Simulation summary

Bi₂TiAlO₆ (space group I4/m, no. 87), at a pressure of 12 GPa by DFT-PBE → mean density of states in a window of roughly ±0.2 eV centred on E_F 0.317 states/eV per atom
RuTiAl2 (space group Fm-3m) by DFT-r2SCAN → mean density of states in a window of roughly ±0.2 eV centred on E_F 0.934 states/eV per atom, mean Fermi velocity ⟨v_F⟩ 2.675 10⁵ m/s, spin polarization P close to the Fermi level 74.94 %, highest spin moment of any atom 0.469 μB
LaNiBN (space group P4/nmm, no. 129), (110)-plane biaxial strain: +2.4%, cell clamped out of plane by DFT-PBE → mean density of states in a window of roughly ±0.2 eV centred on E_F 0.458 states/eV per atom
ordered Ta₀.₂₅Nb₀.₇₅N (space group P6̄m2, no. 187), uniaxial ε_[0001] = +1.5%, ε_⊥ = 0 by PW91 → mean density of states in a window of roughly ±0.2 eV centred on E_F 0.081 states/eV per atom
TiVO₄ (space group Cmmm, no. 65) by LDA+U → mean density of states in a window of roughly ±0.2 eV centred on E_F 0.391 states/eV per atom, spin polarization P close to the Fermi level 100 %, highest spin moment of any atom 1.099 μB
TaSi₂C₃ (space group I4̄m2, no. 119) by SCAN → mean density of states in a window of roughly ±0.2 eV centred on E_F 0.359 states/eV per atom
Ag (space group R-3m) by AM05 → mean density of states in a window of roughly ±0.2 eV centred on E_F 0.275 states/eV per atom, mean Fermi velocity ⟨v_F⟩ 12.94 10⁵ m/s
NbGe₂ (space group I4/mmm, no. 139) by DFT-PBEsol → mean density of states in a window of roughly ±0.2 eV centred on E_F 0.308 states/eV per atom, mean Fermi velocity ⟨v_F⟩ 6.925 10⁵ m/s, isotropic shear modulus μ (Hill approximation) 124.8 GPa, VRH Young's modulus 295.6 GPa, elastic stiffness constant C11 249.8 GPa, elastic stiffness constant C12 126.0 GPa
AuGaSeTe (space group R3m, no. 160), under biaxial strain of -0.5% in the (0001) plane by AM05 → mean density of states in a window of roughly ±0.2 eV centred on E_F 0.181 states/eV per atom, mean Fermi velocity ⟨v_F⟩ 3.514 10⁵ m/s, strain energy 0.546 meV/atom, direction-averaged in-plane stress σ_ip (positive for tension) -0.616 GPa
Ba2Sn2Se3Te3 (space group P-6m2), at 2 GPa by DFT (LDA) (remark: doubtful) → mean density of states in a window of roughly ±0.2 eV centred on E_F 0.325 states/eV per atom
Ti₂NbN₃ (space group Immm, no. 71) by DFT (LDA) → mean density of states in a window of roughly ±0.2 eV centred on E_F 0.408 states/eV per atom
PtCo₂Al₆ (space group Immm, no. 71), lattice parameters set to PtCo₂Si₆ values by DFT-r2SCAN → mean density of states in a window of roughly ±0.2 eV centred on E_F 0.508 states/eV per atom
SnGe (space group F-43m) by vdW-DF-cx (remark: doubtful) → mean density of states in a window of roughly ±0.2 eV centred on E_F 0.042 states/eV per atom
ZrSi₂C₂Sn (space group P3m1, no. 156) by DFT (LDA) → mean density of states in a window of roughly ±0.2 eV centred on E_F 0.357 states/eV per atom
Ni₂CoIn₃ (space group Cmmm, no. 65) by DFT-r2SCAN (remark: doubtful: the average over energy may be far from the value at the Fermi level itself, and can even change the other way) → mean density of states in a window of roughly ±0.2 eV centred on E_F 0.564 states/eV per atom
VHI (space group P6₃/mmc, no. 194) by DFT (LDA) → mean density of states in a window of roughly ±0.2 eV centred on E_F 1.065 states/eV per atom, spin polarization P close to the Fermi level 99.92 %, highest spin moment of any atom 2.498 μB
RuCoAl2 (space group P21), -1.5% biaxial strain in the (100) plane by DFT-PBEsol → mean density of states in a window of roughly ±0.2 eV centred on E_F 0.746 states/eV per atom
TiMoSi₄ (space group Amm2, no. 38), +1.6% strain applied along the [100] axis by DFT-PBEsol → mean density of states in a window of roughly ±0.2 eV centred on E_F 0.653 states/eV per atom, strain energy 0.816 meV/atom, uniaxial stress (+ tensile, − compressive) 0.689 GPa
Re₃Mn₃In₂C₂ (space group Pmmm, no. 47) by DFT-r2SCAN (remark: not the ground state) → mean density of states in a window of roughly ±0.2 eV centred on E_F 0.458 states/eV per atom, spin polarization P close to the Fermi level -42.70 %, highest spin moment of any atom 3.095 μB
NbNiAl₂ (space group I4̄m2, no. 119), -1% strain applied along the [100] axis by revTPSS → mean density of states in a window of roughly ±0.2 eV centred on E_F 0.849 states/eV per atom, mean Fermi velocity ⟨v_F⟩ 2.902 10⁵ m/s, strain energy 0.229 meV/atom, uniaxial stress (+ tensile, − compressive) -0.407 GPa
A15 Ti₃Sb by DFT-PBEsol → mean density of states in a window of roughly ±0.2 eV centred on E_F 1.702 states/eV per atom
NbMoCN (space group P3m1, no. 156) by DFT-r2SCAN → mean density of states in a window of roughly ±0.2 eV centred on E_F 0.319 states/eV per atom, mean Fermi velocity ⟨v_F⟩ 3.610 10⁵ m/s
Gd₂TiN₃ (space group Immm, no. 71), under biaxial strain of +1% in the (100) plane by DFT-PBEsol → mean density of states in a window of roughly ±0.2 eV centred on E_F 0.292 states/eV per atom, spin polarization P close to the Fermi level -28.67 %, highest spin moment of any atom 6.760 μB, strain energy 2.960 meV/atom, direction-averaged in-plane stress σ_ip (positive for tension) 3.834 GPa
WO₂ (space group P4₂/mnm, no. 136), lattice parameters set to SnO₂ values by DFT-PBEsol → mean density of states in a window of roughly ±0.2 eV centred on E_F 0.845 states/eV per atom
TiNiGe₂ (space group Pmn2₁, no. 31), under biaxial strain of -1.5% in the (001) plane by DFT-r2SCAN → mean density of states in a window of roughly ±0.2 eV centred on E_F 0.443 states/eV per atom, strain energy 5.461 meV/atom, direction-averaged in-plane stress σ_ip (positive for tension) -3.657 GPa
MnFe2 (space group P-3m1), +1.5% biaxial strain in the (10-10) plane by DFT-PBE → mean density of states in a window of roughly ±0.2 eV centred on E_F 1.228 states/eV per atom, mean Fermi velocity ⟨v_F⟩ 2.702 10⁵ m/s, spin polarization P close to the Fermi level 54.03 %, highest spin moment of any atom 2.118 μB, strain energy 6.000 meV/atom, direction-averaged in-plane stress σ_ip (positive for tension) 5.637 GPa
MnFe₃ (space group P2/m, no. 10), +1.12% shear deformation between [001] and [010] by DFT-PBEsol → mean density of states in a window of roughly ±0.2 eV centred on E_F 1.083 states/eV per atom, mean Fermi velocity ⟨v_F⟩ 2.652 10⁵ m/s, spin polarization P close to the Fermi level 41.89 %, highest spin moment of any atom 2.088 μB, strain energy 0.617 meV/atom, tangential stress 1.614 GPa
PdAuSn₈ (space group C222, no. 21) by DFT-PBEsol (remark: doubtful) → mean density of states in a window of roughly ±0.2 eV centred on E_F 0.443 states/eV per atom
fluorite-type CoSi2 (space group Fm-3m), +2% biaxial strain in the (001) plane, other dimensions held by DFT-PBEsol → mean density of states in a window of roughly ±0.2 eV centred on E_F 0.358 states/eV per atom, mean Fermi velocity ⟨v_F⟩ 7.245 10⁵ m/s, strain energy 12.42 meV/atom, direction-averaged in-plane stress σ_ip (positive for tension) 7.670 GPa
Si₄GeC₂Sn (space group Pm, no. 6), under biaxial strain of +4.5% in the (100) plane by optB88-vdW → mean density of states in a window of roughly ±0.2 eV centred on E_F 0.161 states/eV per atom, strain energy 41.70 meV/atom, direction-averaged in-plane stress σ_ip (positive for tension) 8.088 GPa
B11 TiAg (space group P4/nmm) by WC → mean density of states in a window of roughly ±0.2 eV centred on E_F 0.467 states/eV per atom
CuSn₂ (space group Cmmm, no. 65) by PW91 → mean density of states in a window of roughly ±0.2 eV centred on E_F 0.441 states/eV per atom